CaPdGa2Ge in Imm2
functional: DFT-r2SCAN
Pd 4d PDOS per atom integrated over occupied states: 9.3
EF-referenced center of mass of the occupied Pd 4d partial DOS: -3.28 eV
Ga 4s PDOS per atom integrated over occupied states: 1.1
EF-referenced center of mass of the occupied Ga 4s partial DOS: -7.05 eV
Ga 4p PDOS per atom integrated over occupied states: 2.4
EF-referenced center of mass of the occupied Ga 4p partial DOS: -3.52 eV

Ba4SiSb4 in P42/nmc
functional: r2SCAN+rVV10
valence-band hole effective mass within the ab plane: 0.51 m_0
hole effective mass along c: 2.4 m_0

ScTa3Ru4 in Pmmm
functional: DFT-r2SCAN
N(EF) including spin-orbit coupling: 0.77 per eV per atom
spin-orbit-corrected cohesive energy E_coh: 6.88 eV atom⁻¹

PdGaAl4 in I41/amd
functional: DFT-r2SCAN
optical reflectivity R at 450 nm: 66 %
optical reflectivity R at 550 nm: 54 %
optical reflectivity R at 633 nm: 48 %
optical reflectivity R at 650 nm: 47 %

Ba2LaCu2TaO8 in P4/mmm
functional: DFT-HSE06
calculated energy gap: 2.6 eV

Li2CaPbF8 in I-4
functional: DFT-r2SCAN
electron eff. mass (ab plane): 1.3 m_0
electron mass parallel to the c-axis: 1.1 m_0

Ba3O(CO4) in I4/mcm
functional: DFT-r2SCAN
band gap pressure coefficient: 9.9 meV/GPa
calculated band-gap deformation potential dE_g/d ln V: -0.89 eV
calculated hydrostatic deformation potential of the lowest direct gap (dE/d ln V): -0.89 eV
K: 89.3 GPa

CaNb(PO4)2 in C2/m
functional: r2SCAN shifted to the HSE06 gap
calculated blueshift of the absorption onset from the bandgap: 0.12 eV
photon energy at which the direct absorption coefficient reaches 10 μm⁻¹: 3.53 eV
absorption coefficient at 589 nm from direct transitions: 0.00 per μm
ideal solar cell efficiency for a 0.5 μm thick absorber with direct absorption only: 5.3 %

CsRb2V3F12 in P-1
functional: r2SCAN+U
valence-band hole effective mass at an angle of 16° to a: 38 m_0

IrZn2Ge in P63/mmc
functional: DFT-r2SCAN
calculated band-gap energy (incl. SOC): 0.00 eV

MgNbPt6 in P4/mmm
functional: DFT-r2SCAN
D(EF): 0.49 per eV per atom

ScAg3In in Cmcm
functional: DFT-r2SCAN
mean atoms-in-molecules (AIM) charge on Sc: 1.55 e
mean atoms-in-molecules (AIM) charge on Ag: -0.56 e
mean atoms-in-molecules (AIM) charge on In: 0.14 e

ScPtCu2 in I4/mmm
functional: DFT-r2SCAN
interband imaginary permittivity ε″ at 0.5 eV: 23
interband imaginary permittivity ε″ at 0.75 eV: 8.8
interband imaginary permittivity ε″ at 1 eV: 8.6
interband imaginary permittivity ε″ at 1.25 eV: 6.0
interband imaginary permittivity ε″ at 1.5 eV: 7.8
interband imaginary permittivity ε″ at 2 eV: 16

BaPd6Ga4 in P-6m2
functional: DFT-r2SCAN
B0: 121 GPa

SrMn2As2 in I4/mmm
functional: DFT-r2SCAN
main component Vzz of the EFG tensor at Sr: -0.63 ×10²¹ V/m²
electric field gradient asymmetry η at the strontium nucleus: 0.00
magnitude of the Sr quadrupole coupling constant: 4.66 MHz
max. NQR freq. (Sr): 0.777 MHz
main component Vzz of the EFG tensor at Mn: 2.38 ×10²¹ V/m²
electric field gradient asymmetry η at the manganese nucleus: 0.00

La3Mg2Pt2AuIn in Amm2
functional: DFT-r2SCAN
optical reflectivity R at 450 nm: 47 %
optical reflectivity R at 550 nm: 56 %
optical reflectivity R at 633 nm: 59 %
optical reflectivity R at 650 nm: 58 %

NaCrPo2 in P-3m1
functional: DFT-HSE06
calculated energy gap: 0.0 eV

Rb3NaPu2O9 in P-3m1
functional: r2SCAN shifted to the HSE06 gap
RI at 589 nm (polarization ⊥ c): 2.34
refractive index along the c axis at 589 nm: 2.35

Tl4Ce3MnSe8 in R-3m
functional: r2SCAN+rVV10
magnetic moment: 0.0 μB/atom

Pt2IrTe6 in P-31m
functional: r2SCAN+rVV10
Pt 5d contribution to N(EF) in states per eV per Pt atom: 0.077
Ir 5d contribution to N(EF) in states per eV per Ir atom: 0.12
Te 5s contribution to N(EF) in states per eV per Te atom: 0.008
Te 5p contribution to N(EF) in states per eV per Te atom: 0.19

La3Y13O24 in C2
functional: DFT-r2SCAN
mean Bader atomic volume of lanthanum: 19.3 Å³
mean Bader atomic volume of yttrium: 13.1 Å³
mean Bader atomic volume of oxygen: 16.4 Å³

Ag7CuF12 in P-1
functional: r2SCAN+U
shortest Cu–F distance: 1.88 angstrom
shortest Ag–F distance: 2.08 angstrom

FeCoAlGe in F-43m
functional: DFT-r2SCAN
volume per atom: 12 Å^3/atom

Ti4ZnC2Sb in P-6m2
functional: DFT-r2SCAN
main component Vzz of the EFG tensor at Sb: -28.5 ×10²¹ V/m²
electric field gradient asymmetry η at the antimony nucleus: 0.00
magnitude of the Sb quadrupole coupling constant: 375 MHz
max. NQR freq. (Sb): 112 MHz